First-principles data

r2SCAN meta-GGA predicts that P63mc InN containing 2.0×10²¹ cm⁻³ of Sn_In substitutional defects (6.25% of In sites) (periodic dopants in the neutral charge state, lattice vectors of the r2SCAN-relaxed undoped host, spin-orbit effects omitted) (remark: not checked against measurements) has a Fermi-surface band velocity as a fraction of the undoped band's, corrected for folding by the dopant superlattice of 1, a Bloch spectral weight of the unfolded band at the Fermi level EF of 96 %, a projection of the band onto Sn atoms at the Fermi surface of 3.8 % and a band weight on replaced host atom (undoped, at FS) of 2.5 %.

r2SCAN meta-GGA predicts that GaP:C (F-43m, [C] = 1.5×10²¹ cm⁻³, 6.25% of the P sublattice) (periodic dopants in the neutral charge state, lattice vectors of the r2SCAN-relaxed undoped host, spin-orbit effects omitted) (remark: not checked against measurements) has a Fermi-surface band velocity as a fraction of the undoped band's, corrected for folding by the dopant superlattice of 0.96, a Bloch spectral weight of the unfolded band at the Fermi level EF of 98 %, a projection of the band onto C atoms at the Fermi surface of 3.8 % and a band weight on replaced host atom (undoped, at FS) of 4.5 %.

HSE06 on r2SCAN geometries gives Te-doped In2O3 (Ia-3, 9.5×10²⁰ cm⁻³, 3.12% of In sites substituted) (uncharged dopants in a regular array, each next to 6 oxygen atoms, r2SCAN lattice as before doping, point symmetry 3 at the dopant, SOC ignored) (remark: not checked against measurements; another form is close in energy, and other methods may prefer it) a Fermi-surface band velocity as a fraction of the undoped band's, corrected for folding by the dopant superlattice of 0.93, a Bloch spectral weight of the unfolded band at the Fermi level EF of 86 %, a projection of the band onto Te atoms at the Fermi surface of 2.8 % and a band weight on replaced host atom (undoped, at FS) of 1.7 %.

HSE06 on r2SCAN geometries gives Br-substituted CdTe (F-43m, 6.25% Br occupancy on the Te site, 9.0×10²⁰ cm⁻³) (periodically arranged neutral impurities, cell dimensions from r2SCAN+rVV10 for the undoped crystal, no spin-orbit interaction) (remark: not checked against measurements) a Fermi-surface band velocity as a fraction of the undoped band's, corrected for folding by the dopant superlattice of 0.98, a Bloch spectral weight of the unfolded band at the Fermi level EF of 74 %, a projection of the band onto Br atoms at the Fermi surface of 4.0 % and a band weight on replaced host atom (undoped, at FS) of 2.9 %.